- orthorhombic Sn2Si2CGe3 [Amm2], uniaxial [001] strain of -3%: HSE06 strain energy 6.062 meV per atom, uniaxial stress σ (positive in tension) -2.822 GPa